Calculated properties

compound & space group & system & theory & remark & result & experiment \\
\hline
SnGe & P21 & - & r²SCAN+D3(BJ)-ATM & - & calculated lowest direct bandgap 0.399 eV & - \\
Li₈Pb₃ intermetallic & C2/m, No. 12 & (110)-oriented surface, 4.0 Å slab & hybrid DFT (HSE06) & - & density of states within about 0.2 eV of the Fermi energy 0.158 states/eV per atom & - \\
Sc4AsTe3 & I4/mmm & Br substituting for Te (site 1 of 2), 1 in 12 & DFT-PBEsol & - & density of states within about 0.4 eV of the Fermi energy 0.619 states/eV per atom & - \\
zirconium sulfide Zr₂S₃ & C2/m, No. 12 & (010)-oriented surface, 16.1 Å slab & BEEF-vdW & - & E_vac − EF 4.42 eV & - \\
PbO & P212121 & - & hybrid DFT (HSE06) & - & calculated band gap Eg 2.89 eV & PbO (tetragonal, P4/nmm): band gap 1.9 eV (indirect) \\
ordered Mg₀.₇₅Zn₀.₂₅Cu₂ & Cm, No. 8 & V_Cu (q = 0) (site 5 of 6), pure-element reservoirs, 36-atom supercell & DFT-PBEsol & - & defect formation enthalpy ΔHf 1.12 eV & - \\
NbV4In & F-43m & neutral Nb-on-In antisite, 24-atom cell, from the pure elements & DFT (LDA) & doubtful: it includes the strain energy of another functional's geometry & defect formation enthalpy ΔHf -0.52 eV & - \\
hafnium oxide Hf₂O & Pnnm, No. 58 & (010)-oriented surface, 8.5 Å slab & DFT-PBEsol & - & density of states within about 0.2 eV of the Fermi energy 0.949 states/eV per atom & - \\